At the DD-RSH-CAM level, interstitial Mn in 4H-SiC (space group P63mc) shows a distance between Mn and its nearest neighbor C in the +2 charge state of 2.03 angstrom, a distance between Mn and its nearest neighbor C in the 0 charge state of 1.94 angstrom and a distance between Mn and its nearest neighbor C in the -1 charge state of 1.95 angstrom.